Computed values

Crystal, Space group, Method, Formation enthalpy [eV/atom]
Br2FSb, "Ama2, No. 40", r2SCAN+D4, -1.26